Computed values

AlHMe2 adsorbed on bare Si(100), with buckled dimers (p(2×2)), coverage 0.85 per nm², reacted: split into AlCH4 (on Si) and CH3 (on Si), 1 Al-C bond opened; r2SCAN+rVV10 (remark: this method missed its lab check; counts from the monomer, though the vapour can be largely dimers; other products may be lower); reactive adsorption energy from the gas (negative if exothermic): -3.10 eV
NEt3 adsorbed on amorphous SiO2 with 4.1 OH per nm², coverage 0.69 per nm², reacted: C6H16N (with H from the surface, unbound); r2SCAN+rVV10 (remark: this method missed its lab check; one small patch, and a learned potential made the glass; the surface is metastable, as it has a lower form; other products may be lower); reactive adsorption energy from the gas (negative if exothermic): -1.52 eV
HCl/monoclinic HfO<sub>2</sub>(001) adsorption system, bare surface, coverage 0.95 per nm², reacted: split into Cl (on Hf) and H (on O), 1 Cl-H bond opened; HSE06-D3//r2SCAN+rVV10 (remark: not checked against measurements; the surface is metastable, as it has a lower form); reactive adsorption energy from the gas (negative if exothermic): -3.17 eV